DFT results

ZrGa12 [Fm-3m] was studied in r²SCAN+rVV10+SOC, where its volume per atom equals 22 A^3/atom.

In5GaP5As [P3m1] was studied in r²SCAN, where its volume per atom equals 25 A^3/atom.

Be2Sn2P3Sb [C2] was studied in vdW-DF2, where its volume per atom equals 24 A^3/atom.

Within GGA-PBEsol, Fe5RhCu2 [I4/mmm] is found to have a volume per atom of 12 A^3/atom.